Q: What does RPBE//rev-vdW-DF2 give for atomic H adsorbed on Ru(0001) precovered with 2.5 acac per nm² (1.59 nm² cell, acac: acetylacetonate) (remark: the same calculation in rev-vdW-DF2 missed its lab check on clean surfaces)?
A: The formation energy relative to H2(g) is -0.54 eV.

Task: estimate the RPBE//rev-vdW-DF2 result for CH2CNCH2 on the mixed nickel/silicon-terminated NiSi (111) surface (remark: the same calculation in rev-vdW-DF2 missed its lab check; the surface itself rearranges).
Answer: formation energy relative to CH4(g), NH3(g) and H2(g) 4.43 eV

Task: estimate the DD-PBE0 result for the F_O defect in a-In-Ga-Zn-O with a cation ratio of In:Ga:Zn = 5:1:6 (replacing O that had bonds to Zn (2.02 and 2.24 Å) and In (2.14 and 2.36 Å), n-type limit (EF at CBM), ½F2 and ½O2 reservoirs) (remark: a learned potential made the glass; not checked against measurements; one site in one model).
Answer: formation energy at charge +1 -1.27 eV

Q: What does optB88-vdW//rev-vdW-DF2 give for the AlBr2 adsorbate on Mo(111) (remark: the same calculation in rev-vdW-DF2 missed its lab check; some starts fell apart, so it may be short-lived)?
A: The reaction energy of formation from solid aluminum, gaseous HBr and gaseous H2 is -5.31 eV.

Q: What does HSE06 give for O interstitial defect in a low-density amorphous InGaZnO4 network (5.24 g cm⁻³) (at a site where it rests at charge 0 as a peroxide ion, with O bonded to Ga at 1.94 Å, Ga at 1.97 Å, and O bonded to Zn at 1.97 Å, In at 2.34 Å, Fermi level at the conduction band minimum, against ½O2) (remark: a learned potential made the glass; not checked against measurements, and a related check on crystals missed; a single hole may be bound too weakly; one site in one model; includes a lasting rearrangement of the glass)?
A: The formation energy at charge -1 is 0.19 eV.

Q: What does RPBE//rev-vdW-DF2 give for atomic H adsorbed on Rh(111) precovered with 10.2 H per nm² (1.57 nm² cell) (remark: the same calculation in rev-vdW-DF2 missed its lab check on clean surfaces)?
A: The formation energy relative to H2(g) is -0.33 eV.

Q: What does RPBE//rev-vdW-DF2 give for H adatom on Ir(111) already carrying 1.9 CH2CHCH2 species/nm² (surface cell area 1.03 nm²) (remark: the same calculation in rev-vdW-DF2 missed its lab check on clean surfaces)?
A: The formation energy relative to H2(g) is -0.31 eV and the change in adsorption energy relative to the clean surface (positive = weaker binding) is 0.06 eV.